formula  space group  system  method  remark  result
ReGaSi  P4/nmm, tetragonal  -  WC  doubtful: it includes the strain energy of another functional's geometry  formation enthalpy -0.34 eV per atom
Nb2Pt2S7Br  P3m1  middle pair  MS-PBEl  doubtful: the average over energy may be far from the value at the Fermi level itself, and can even change the other way  density of states N(E) averaged over approximately EF ± 0.4 eV 0.390 states/eV per atom